Calculated properties

DFT-r2SCAN predicts that an ordered alloy formed by replacing 1 out of every 16 Ru atoms with Rh in Ru (#194) (neutral Ru15Rh cell of symmetry P-6m2, in tension along [0001], other stresses relaxed) has a strain perpendicular to both the pulling direction and [2-1-10] at 1% axial extension of -0.2 %, a strain perpendicular to both the pulling direction and [2-1-10] at 2.5% axial extension of -0.5 %, a strain perpendicular to both the pulling direction and [2-1-10] at 5% axial extension of -1.0 %, a strain perpendicular to both the pulling direction and [2-1-10] at 7.5% axial extension of -1.3 %, a strain perpendicular to both the pulling direction and [2-1-10] at 8.8% axial extension of -1.5 % and a strain perpendicular to both the pulling direction and [2-1-10] at 10% axial extension of -1.8 %. rev-vdW-DF2 predicts that Ir(CH2CHCH2)(CO)3(a) → Ir(CH2CHCH2)(CO)2(a) + CO(a) on Ir(111) precovered with 3.1 × 10¹⁴ CH2CHCH2/cm² (1.61 nm² cell) (remark: this method missed its lab check on clean surfaces' barriers) has an apparent activation energy relative to the gas-phase reactant of -2.93 eV. r2SCAN molecular dynamics gives the recoil ejection of SiF3 from the surface of Si(100)-(2×1), with one H on each dimer atom, then modified (added HF: 5.1 per nm²) (kick along the outward normal to the group SiF3 as a whole, which has 1 Si-Si bond to the surface and whose Si lies 1.48 Å below the highest atom, 1.18 nm² cell at 0 K, one trajectory after a recoil of 5.412 eV) an atomic-sphere magnetic moment of the SiF3 group at t = 298.3 fs of 0.47 μB and an atomic-sphere magnetic moment of the SiF3 group at t = 430.3 fs of 0.46 μB. PBE0-D3(BJ)/SMD//B3LYP-D4 predicts that the aqueous reaction Si(NH2)(SiH3)2(NHSiH3) + H3PO4 → SiH3(NH2) + Si(NH2)(SiH3)2(OP(O)(OH)2) (undissociated molecules at 1 mol/L in pure water, no explicit solvent) (remark: checked against only a few measurements) has a reaction free energy at 25 °C of -43.7 kJ/mol. TASK gives an O vacancy with 2 N in place of 2 O beside it near the interface of amorphous SiO2 on β-Ga2O3(-201) (1.0 Å into the β-Ga2O3 from interface 1) (remark: one site in one model; shallow levels aren't counted; involves a charge at which two N have bonded as N2 or its anion; the defect moves or rebonds away from this site; includes a wider rearrangement of the stack) a favoured charge state q at EF = E_VBM of β-Ga2O3 of 4 e and a favored defect charge state with the Fermi level at EC of β-Ga2O3 of 0.00 e. r2SCAN+rVV10 predicts that the band of the O-H stretch of weakly hydrogen-bonded OH bonded to Si (one mode per cell) at the reacting site after the step O-H* + SiMe3(NEt2) → O-SiMe2(NEt2)* + CH4 on low-cristobalite SiO2(101) (single-silanol coverage: 4.9 nm⁻²) (1.6 nm² cell) (remark: such values missed their lab check in r2SCAN+rVV10; the product may have lower forms) has a harmonic normal-mode frequency of 3712 cm⁻¹ and an ω_harm (D in place of H) of 2703 cm⁻¹. r2SCAN+rVV10 with HSE06 band edges predicts that Bi-site Re in α-Bi2Te3 (in the growth that favours it most, with chemical potentials relative to the elements of 0 eV for Re and -0.3 eV for Bi) (remark: the defect may not keep this charge in a larger cell; not checked against measurements) has a formation energy E_f of the defect with charge +3 for a Fermi level at the top of the valence band of 2.13 eV and a formation energy E_f of the defect with charge +2 for a Fermi level at the top of the valence band of 1.81 eV. DFT-HSE06 predicts that V_N near the a-Al2O3/a-Si3N4 interface (4.1 Å into the amorphous Si3N4 from interface 2, at a site bonded to 2 Si) (remark: one site in one model; the glass itself may hold the carrier; its rebonding leaves an atom further out short of a bond; not converged with the cell's size; this method missed its lab check) has an ε(+3/+1) − E_VBM, a-Si3N4 of 0.31 eV, an E_CBM(a-Si3N4) − ε(+3/+1) of 4.13 eV, an ε(+3/+1) − E_VBM, a-Al2O3 of 2.44 eV and an E_CBM(a-Al2O3) − ε(+3/+1) of 3.00 eV. DFT-HSE06 predicts that the complex formed by O-site N and Hf-site La in m-HfO2 (charge -1, spin 1/2, on the O site with 4 Hf at a mean 2.20 Å, about C1 symmetry, nucleus: La with 6 O at 2.23 to 2.44 Å and 1 N at 2.42 Å, part of the defect, 2.42 Å from the atom with the most spin) (remark: this charge is never the stable one) has a local spin population from Voronoi analysis of 0.053 electrons, a PAW-sphere s spin population of the atom of 0.005 electrons, a p-orbital spin population in the atom's PAW sphere of 0.029 electrons, an atomic d spin population ρd (PAW sphere) of 0.014 electrons and a f-orbital spin population in the atom's PAW sphere of 0.007 electrons. PBE0-D3(BJ)//ωB97X-D3(BJ) gives gaseous BCl2(NiPr2) (name: dichloro(diisopropylamino)borane) (remark: not checked against measurements) an adiabatic ionization potential of 8.38 eV. HSE06 on r2SCAN geometries predicts that an O atom (bonded to 1 In and 2 Ga; 3.20 Å from the defect) at interstitial H (charge -1; as H on metal; nearest metals Ga at 1.6 Å, Ga at 2.3 Å, Ga at 2.4 Å, Ga at 2.8 Å and Ga at 3.0 Å) in amorphous indium-gallium oxide (1:5 In:Ga) (remark: such values missed their lab check; a learned potential made the glass; usually not the lowest form at this charge) has an electric quadrupole coupling constant C_Q of the O-17 nucleus of 5.76 MHz. HSE06 on r2SCAN+rVV10 geometries gives polar orthorhombic (Pca21) ZrO2 with Al on 6.25% of the cation sites and Cl on 3.12% of the anion sites (stress-free, one quasi-random Zr30Al2O62Cl2 cell, lowest unconstrained path found for polarization reversal in 32 formula units) (remark: not checked against measurements) an energy barrier for polarization reversal of 70.3 meV per formula unit. PBE0-D3(BJ)//ωB97X-D3(BJ) predicts that the gas-phase protolysis Ni(CH2CHCH2)Cp + CH3CH2OH → Ni(CH2CHCH2)(CH3CH2O) + CpH (remark: the same calculation in ωB97M-V missed its lab check on transition metals' reaction enthalpies) has a ΔH_rxn at 298 K of 128.7 kJ/mol. CCSD(T)//ωB97X-D3(BJ) gives the gas-phase dissociative electron attachment e⁻ + GeCl2(SMe2) → GeCl(SMe2) + Cl⁻ (remark: not checked against measurements) a thermodynamic threshold energy at 0 K of 0.47 eV. LAK on r2SCAN geometries gives an O atom (bonded to 4 Zn; 3.06 Å from the defect) at interstitial H (charge -1; as H on metal; nearest metals Zn at 1.6 Å, Zn at 1.7 Å, Zn at 2.9 Å, Zn at 3.1 Å and Ga at 3.2 Å) in amorphous gallium-zinc oxide (1:2 Ga:Zn) (remark: such values missed their lab check; a learned potential made the glass; usually not the lowest form at this charge; the sign means little, as η is near 1) an electric quadrupole coupling constant C_Q of the O-17 nucleus of 2.51 MHz. r2SCAN-D4//ωB97X-D3(BJ) gives the gas-phase dissociative electron attachment e⁻ + SePhCl → SeCl + Ph⁻ (remark: not checked against measurements) a thermodynamic threshold energy at 0 K of 2.06 eV. PBEsol on rescaled r2SCAN geometries gives cleavage along the (001) plane of BaTiO3 (#99) (tetragonal perovskite structure, with a stepped cut in a cell of 7.94 × 7.94 Å) (remark: not checked against measurements; may be of another magnetic state; in r2SCAN the structure is unstable, or nearly so, even before it's strained; may depend on the slab's thickness) a relaxed work of separation W_sep for the lowest-energy structure found with r2SCAN (both surfaces combined) of 2.02 J m-2. DFT-r2SCAN predicts that an O atom (bonded to 1 In, 1 Ga and 2 Zn; to 1 Ga and 2 Zn without the defect; 3.06 Å from the defect) at an O vacancy holding one H (charge +1; as H on metal; the missing O was bonded to 1 In, 1 Ga and 2 Zn; nearest metals Ga at 1.9 Å, Zn at 2.3 Å, In at 2.5 Å, Zn at 2.6 Å and Ga at 3.2 Å) in amorphous In-Ga-Zn oxide (In:Ga:Zn = 3:2:1) (remark: such values missed their lab check; a learned potential made the glass; includes a lasting rearrangement of the glass) has an electric quadrupole coupling constant C_Q of the O-17 nucleus of 3.77 MHz and a quadrupolar asymmetry parameter ηQ of 0.42. r2SCAN on HSE06 geometries gives the complex formed by Ga-site Zn and Ga-site Fe in β-Ga2O3 (#12) (charge +2, spin 3, on the Ga site with 4 O at a mean 1.84 Å and the Ga site with 6 O at a mean 2.00 Å, about C1 symmetry, nucleus: O with 2 Ga at 1.82 to 1.96 Å and 1 Fe at 1.98 Å, 1.98 Å from the atom with the most spin) (remark: the ground state is unsure) an eQV_zz/h at the ¹⁷O nucleus of 4.53 MHz and a local spin population from Voronoi analysis of 0.187 electrons. DFT-r2SCAN predicts that Rh2Si (#62) (Co2Si-type structure, axes b < a < c, in shear on (010) along [100], other stresses relaxed) has a minimum eigenvalue of the acoustic tensor at 12.2% shear strain of 27.9 GPa. LAK on r2SCAN geometries gives an O atom (bonded to 3 Ga at 1.85 to 2.06 Å) (the higher in coupling of 2 such) in amorphous gallium-zinc oxide (5:1 Ga:Zn) (defect-free, quenched sample 6) (remark: such values missed their lab check; a learned potential made the glass) an electric quadrupole coupling constant C_Q of the O-17 nucleus of 5.62 MHz. DD-PBE0 on HSE06 geometries gives the complex formed by Al-site Y and Al-site C in alpha-Al2O3 (charge +2, spin 1/2, about C1 symmetry, nucleus: Al with 5 O at 1.80 to 1.95 Å, 1.85 Å from the atom with the most spin) a ²⁷Al CQ of 6.08 MHz and a local spin population from Voronoi analysis of -0.003 electrons. RPBE predicts that a Si dangling bond (backed by three Si, a centre of the Pb family) near the interface of SiO2 on Si0.75Ge0.25(110) strained to the silicon lattice (0.7 Å into the Si0.75Ge0.25 from interface 2, total charge 0, reaction: Si-H + H2O → Si-OH + H2) (remark: one path at one site in one model; the bonds that change differ from those named; not checked against measurements) has an energy of the transition state with respect to a lone neutral passivated site and a free H2O molecule of 2.37 eV. ωB97M-V/SMD//B3LYP-D4 predicts that H3PO4 attack on a Si(OSiH3)(OH)2-OSiH3 cluster representing SiO2 with Si–O bond rupture in aqueous medium (3 further explicit waters, etchant at 1 mol/L, associative path) (remark: this method missed its lab check) has an activation free energy ΔG‡ from the isolated reactants to TS1 at 25 °C (H transfer with formation of the Si-O bond) of 53.5 kJ/mol.